Simulation summary

1. NiCu2Al6 (Immm): DFT (r2SCAN) elastic shear modulus 60.0 GPa, E 152 GPa, lateral contraction ratio ν 0.27, theoretical density 4.14 g cm⁻³, bulk modulus 111 GPa, universal elastic anisotropy (A_U) 0.04
2. C₂₀H₂₈N₄NiO₁₄ (#2): r²SCAN+rVV10 elastic shear modulus 11.7 GPa, E 30.5 GPa, lateral contraction ratio ν 0.30, theoretical density 1.76 g cm⁻³, bulk modulus 20.5 GPa, universal elastic anisotropy (A_U) 3.5